Computed values

Crystal & Space group & System & Functional & Density of states within about 0.4 eV of the Fermi energy [states/eV per atom] \\
\hline
CdIn$_{2}$Se$_{4}$ & I4$_{1}$/amd & Zn-on-In substitution, 1 of 8 replaced & DFT (PBEsol) & 0.461 \\
La3Pt4Zn3Cd & Cm & - & vdW-DF-cx & 0.521 \\
Ba$_{2}$Pt$_{4}$Ga$_{3}$Sb & C222 & neutral Sb on the Pt site (site 1 of 3), supercell of 30 atoms & hybrid DFT (HSE06) & 0.326 \\
MgRuFeP$_{2}$ & I$\bar{4}$m2 & neutral Ru vacancy, supercell of 25 atoms & OFR2 & 0.566 \\
Sc$_{3}$TiIr$_{4}$ & P4/mmm & - & r2SCAN+SOC & 0.461 \\
Sr$_{2}$PdNi$_{3}$Sn$_{4}$ & P$\bar{4}$m2 & neutral Sr vacancy, supercell of 30 atoms & DFT-LDA & 0.639 \\
Mn$_{4}$As$_{6}$S$_{3}$ & R3m & Ge-on-As substitution (site 2 of 4), 1 of 12 replaced & SCAN & 0.422 \\
Sr5Ag3 & Fmmm & Ba substituting for Sr (4-fold site), 1 in 20 & mBEEF & 0.699 \\